Simulation summary

| formula | symmetry | functional | crystal elongation from the Wulff construction | Wulff shape flatness | percentage of total facet area from the dominant form in the equilibrium morphology [%] | weighted surface energy of the Wulff shape [J/m2] | formation energy of a 5 nm nanoparticle [eV atom⁻¹] | equilibrium morphology sphericity |
|---|---|---|---|---|---|---|---|---|
| Ca3MoO6 | R-3 | r2SCAN | 1 | 1 | 41 | 0.98 | -2.847 | 0.943 |
| Zr3GaN | Cmcm, #63 | r2SCAN+rVV10 | 1.05 | 1.028 | 31 | 2.21 | -0.927 | 0.94 |